At the r²SCAN + SOC level, Fe2Pd5Pt (Pbam, #55) shows an orbital moment of Fe for a-axis magnetisation of 0.075 μ_B, an orbital moment of Pt for a-axis magnetisation of 0.128 μ_B, a m_orb(Fe) for M ∥ b of 0.074 μ_B and a m_orb(Pt) for M ∥ b of 0.128 μ_B.
At the r²SCAN + SOC level, TlMnAcBr6 (P-31c) shows an orbital contribution to the Mn magnetic moment with spins oriented along the c axis of 0.012 μ_B and a μ_orb of Mn (spins ∥ [1 −1 0]) of 0.012 μ_B.